DFT results

Compound	Case	Theory	Remark	Adsorption Gibbs free energy ΔG_ads(T, p) at T = 200 °C and p = 10 Pa, harmonic approximation [eV]	Adsorption Gibbs free energy ΔG_ads(T, p) at T = 300 °C and p = 10 Pa, harmonic approximation [eV]	Adsorption Gibbs free energy ΔG_ads(T, p) at T = 400 °C and p = 10 Pa, harmonic approximation [eV]
AlClF2 on Al-terminated ZrAl3(110) with the ZrAl₃-type (D0₂₃) structure	-	r²SCAN+rVV10//rev-vdW-DF2	the same calculation in rev-vdW-DF2 missed its lab check on binding energies	-1.25	-0.98	-0.72
AlH(N(CH3)2)2 adsorbed on Al/Cu-terminated θ-CuAl2(101)	-	rev-vdW-DF2	this method missed its lab check on binding energies	-0.79	-0.48	-0.17
Ni(dmap)2 adsorbed on Ni/Si-terminated NiSi(010) (axes b < a < c)	dmap: 1-dimethylamino-2-propoxide	optB88-vdW//rev-vdW-DF2	the same calculation in rev-vdW-DF2 missed its lab check on binding energies; some starts fell apart, so it may be short-lived	-2.46	-2.18	-1.90
AlH(N(CH3)2)2 adsorbed on Al-terminated NiAl(100)	-	optB88-vdW//rev-vdW-DF2	the same calculation in rev-vdW-DF2 missed its lab check on binding energies	-1.96	-1.64	-1.32